First-principles data

Q: What does DFT (PBEsol) give for CoIr3 (I4/mmm, no. 139) (uniaxial ε_[001] = +2%, ε⊥ = 0)?
A: The uniaxial tensile stress (negative in compression) is 10.61 GPa.

Q: What does r2SCAN meta-GGA give for HfWMn4 (F-43m) (+4.5% uniaxial strain along [111], other dimensions held)?
A: The uniaxial tensile stress (negative in compression) is 15.14 GPa.

Q: What does PET-OMat-S (machine-learned potential) give for Ba2IrNiZn6 (R-3m) (-2% uniaxial strain along [1-100])?
A: The uniaxial tensile stress (negative in compression) is -0.611 GPa.

Task: estimate the DFT (PBEsol) result for SiO2 (P6322, no. 182) (uniaxial strain ∥ [1-100]: -3%).
Answer: uniaxial tensile stress (negative in compression) -2.067 GPa

Q: What does rev-vdW-DF2 give for 1T-VTe2 (uniaxial strain ∥ [0001]: +0.5%)?
A: The uniaxial tensile stress (negative in compression) is 0.099 GPa.